First-principles data

| Formula | System | Functional | Remark | Result |
|---|---|---|---|---|
| CoCp(CO)2 adsorbed on Si(100)-(2×1), with one OH and one H on each dimer, and every OH on the same side of the row | coverage 0.85 per nm², intact | RPBE-D3//r2SCAN+rVV10 | not checked against measurements | adsorption energy (negative if bound) -0.56 eV |
| AlN (wurtzite), Dy content 16.7% of cation sites | stress-free, single Al$_{40}$Dy$_{8}$N$_{48}$ special quasirandom structure, collective polarization reversal through the hexagonal-BN-like intermediate | r2SCAN+rVV10 | - | mean travel of the anions relative to the cations 1.158 Å; effective charge of an anion over its travel -2.98 e |
| hydroxylated monoclinic HfO2(-111), with 2.3 terminal OH and 2.3 bridging OH per nm² | N atom (in C8H25N4Sn; bonded to 2 C and Sn, and to Hf of the surface; one of 2 alike) of reacted Sn(NMe2)4 (turned into C8H25N4Sn (with H from the slab, on Hf and O)), coverage 0.76 per nm² | HSE06 ΔSCF on r2SCAN+rVV10 geometries | its lab check passed, but had no case like this; other products may be lower | core-level N 1s binding energy (from the vacuum level of the adsorbate-free surface, calibrated to one measured line) 403.46 eV |
| dissociation of adsorbed CF$_{2}$C(O)CCO into adsorbed CFC(O)CCO and F on Cu(111) | - | rev-vdW-DF2 | not checked against measurements | reaction energy (each species adsorbed separately) -0.16 eV |
| gaseous Ta(NtBu)(NMe2)3⁻ | doublet, anion of: (tert-butylimido)tris(dimethylamido)tantalum | ωB97X-D3(BJ) | the ion is at best metastable | shortest Ta-N distance (center to ligand) 1.825 Å; longest Ta-N distance (center to ligand) 2.090 Å; smallest N-Ta-N angle 89 degrees; largest N-Ta-N angle 124 degrees |
| pristine molybdenum (110) substrate | N atom (in C6H18N3Ti; bonded to 2 C and Ti) of the adsorbed product of the step Ti(NMe2)4 → Ti(NMe2)3* + NMe2*, adsorbate coverage of 0.89 per nm² | PBEsol ΔSCF on r2SCAN+rVV10 geometries | not checked against measurements; the product may have lower forms; the hole is probably overscreened in this small cell | core-level N 1s binding-energy shift (relative to N bonded to 2 C and Ti in gaseous Ti(NMe2)4, after adding the adsorbate-free surface's work function) -0.12 eV |
| rutile TiO$_{2}$ with 1 Ti replaced by Ba and 2 by Ta in a supercell of 8 formula units | most stable configuration found, fully relaxed cell, monoclinic Cm, parent rutile axes with a ≤ b, monodomain, constant strain, T = 0 K | DFT-LDA | the same calculation in r2SCAN+rVV10 missed its lab check; the rutile cell is probably only metastable; the rutile cell is partly reconstructed; undoped rutile TiO2 comes out much too soft | permittivity between fields of ±1 MV/cm (along c) 28.5; polarization induced by 1 MV/cm (along c, in the stiffer sense) 2.40 μC/cm²; energy density stored at 1 MV/cm (along c, in the stiffer sense) 1.18 J/cm³; polarization induced by 1 MV/cm (along c, in the softer sense) 2.47 μC/cm²; energy density stored at 1 MV/cm (along c, in the softer sense) 1.24 J/cm³ |
| *SiF$_{2}$N(CH$_{3}$)$_{2}$ → *SiFN(CH$_{3}$)$_{2}$ + *F on NbSi$_{2}$(10$\bar{1}$2) (Si-terminated) | - | RPBE//rev-vdW-DF2 | not checked against measurements | reaction energy (each species adsorbed separately) 0.60 eV |